formula & system & method & remark & O 1s binding energy shift without final-state effects, relative to the O average in the defect-free film [eV] & O 1s binding energy shift in the initial-state approximation, relative to the same atom without the defect [eV] \\
\hline
amorphous InGaZnO4 of low density (5.53 g/cm³) & O atom (bonded to 2 In, 1 Ga and 1 Zn; 3.68 Å from the defect) at interstitial H (charge +1; as a hydroxyl; nearest metals Zn at 2.3 Å, Ga at 2.5 Å, In at 2.6 Å, Zn at 2.8 Å and In at 2.9 Å) & r2SCAN & not checked against measurements; a learned potential made the glass; without the cell's charged background, about 0.2 eV higher per unit of positive charge; with the core hole its sign may differ & -0.35 & 0.38 \\